| Crystal | Symmetry | System | Functional | Result |
|---|---|---|---|---|
| trigonal Sn$_{3}$Zn$_{6}$Ba$_{2}$ | P31m, trigonal | - | AM05 | near-Fermi-level density of states (DOS, window half-width ≈ 0.4 eV) 0.261 states/eV per atom |
| tetragonal ZrScS | P4/nmm, tetragonal | molybdenum substitutional on scandium, 1/8 substitution | r²SCAN+SOC | near-Fermi-level density of states (DOS, window half-width ≈ 0.4 eV) 0.753 states/eV per atom |
| rhombohedral Ta$_{3}$Ti$_{5}$C$_{4}$ | R3m, rhombohedral | - | HISS | near-Fermi-level density of states (DOS, window half-width ≈ 0.4 eV) 0.418 states/eV per atom |
| hexagonal ZnMn$_{2}$C | P6$_{3}$/mmc, hexagonal | neutral vacancy on the zinc sublattice, 32-atom host supercell | PBEsol | near-Fermi-level density of states (DOS, window half-width ≈ 0.4 eV) 0.757 states/eV per atom; spin polarization P close to the Fermi level 0.53 %; net spin magnetisation per cell 30.52 μ_B; largest on-site spin moment 2.002 μ_B |
| CaYRh2 | P4/mmm | neutral Rh vacancy, 32-atom cell | HSE06 | near-Fermi-level density of states (DOS, window half-width ≈ 0.4 eV) 0.304 states/eV per atom |
| Ta3Nb2Mo2P7 | P3m1 | neutral Mo vacancy (site 1 of 2), 42-atom cell | vdW-DF3-opt1 | near-Fermi-level density of states (DOS, window half-width ≈ 0.4 eV) 0.374 states/eV per atom |
| Zr2Si | I4/mcm | W substituting for Zr, 1 in 16 | HSE06 | near-Fermi-level density of states (DOS, window half-width ≈ 0.4 eV) 0.354 states/eV per atom |
| tetragonal Cu$_{4}$Ni$_{3}$ | I4/mmm, tetragonal | neutral hydrogen interstitial, 35-atom host supercell | r²SCAN+rVV10 | near-Fermi-level density of states (DOS, window half-width ≈ 0.4 eV) 0.754 states/eV per atom; spin polarization P close to the Fermi level -36.98 %; net spin magnetisation per cell 5.911 μ_B; largest on-site spin moment 0.678 μ_B |
| Nb2W2S5Se3 | P1 | Cl substituting for Se (site 1 of 3), 1 in 6 | r2SCAN | near-Fermi-level density of states (DOS, window half-width ≈ 0.4 eV) 0.392 states/eV per atom |
| monoclinic Bi$_{2}$Y$_{6}$Sb$_{3}$Te | C2/m, monoclinic | - | PBEsol | near-Fermi-level density of states (DOS, window half-width ≈ 0.4 eV) 0.233 states/eV per atom |
| tetragonal In$_{6}$Co | P4/mmm, tetragonal | - | r²SCAN+SOC | near-Fermi-level density of states (DOS, window half-width ≈ 0.4 eV) 0.576 states/eV per atom |
| MoTaS4 | P-6m2 | Sb substituting for S (next to 3 Mo), 1 in 16 | LDA | near-Fermi-level density of states (DOS, window half-width ≈ 0.4 eV) 0.524 states/eV per atom |